compound, symmetry, theory, formation energy from the elements [eV atom⁻¹]
TaCr2O6, "P-31m, #162", r²SCAN+U, -2.6
PdP2O6, C2/c, r2SCAN meta-GGA, -1.8
IrMgLiO4, "Imma, #74", r2SCAN meta-GGA, -1.8
KPuO11N3, "C2/c, #15", r²SCAN+U, -1.2
Ir3VY2, "R-3m, #166", r2SCAN meta-GGA, -0.9
InPt2Ba, "R-3m, #166", r2SCAN meta-GGA, -0.8
C10H10N4O8U, P-1, r²SCAN+rVV10, -0.7
Sr5GeSb2, Pnma, r²SCAN+rVV10, -1.1
Fe4O9P2, "P21/c, #14", r²SCAN+U, -2.1
BaAgAlGe2, I-4m2, r2SCAN meta-GGA, -0.4
Nb2Ge, "P4/nmm, #129", r2SCAN meta-GGA, -0.4
Nb3SiC, "Cmcm, #63", r2SCAN meta-GGA, -0.7
FeMnZrSi2, "I-4m2, #119", r2SCAN meta-GGA, -0.6
LaCmV2O8, "I-4m2, #119", r2SCAN meta-GGA, -3.2
AuSr6As2N, "P21/c, #14", r²SCAN+rVV10, -1.0
ordered Hg0.5Cd0.5Br2, "P-4m2, #115", r²SCAN+rVV10, -0.7
V2NbSe4, "C2/m, #12", r2SCAN meta-GGA, -1.0
YCoSn3, Cmmm, r2SCAN meta-GGA, -0.3
Pt5CaGe2, "Immm, #71", r2SCAN meta-GGA, -0.7
SnMg2YN, "P4/mmm, #123", r2SCAN meta-GGA, -0.9
NaCo2(SeO4)2(OH)·H2O, "Cm, #8", r²SCAN+U, -1.2
CuAu14In, Amm2, r2SCAN meta-GGA, 0.0
Eu3Re2O10, C2/m, r2SCAN meta-GGA, -2.5
V5Ru2Ir, I4/mmm, r2SCAN meta-GGA, -0.4
Co7Ge4, "P-6m2, #187", r2SCAN meta-GGA, 0.0
MgZnAl2, I4/mmm, r2SCAN meta-GGA, 0.0
Sn3AuRh4Sr2, "P-4m2, #115", r2SCAN meta-GGA, -0.6
C12H8Br2O2S, "C2/c, #15", r²SCAN+rVV10, -0.1
CrYF5, "P21/c, #14", r²SCAN+U, -3.6
FeMn2Ta3, "P4/mmm, #123", r2SCAN meta-GGA, -0.1
MnLi2GeSe4, "Pc, #7", r2SCAN meta-GGA, -0.9
Bi4Au3CuBa2, "P-4m2, #115", r²SCAN+rVV10, -0.5